K4UTa3O12 in Im-3m, cubic by r2SCAN+U => net magnetic moment μ 0.0 Bohr magnetons per atom
Ti5AuSn3 in Ima2, orthorhombic by r²SCAN => net magnetic moment μ 0.0 Bohr magnetons per atom
AcFe2I8 in Cm by r2SCAN+U+rVV10 => net magnetic moment μ 0.0 Bohr magnetons per atom
Yb3Os2O10 in C2/m, monoclinic by r²SCAN => net magnetic moment μ 0.0 Bohr magnetons per atom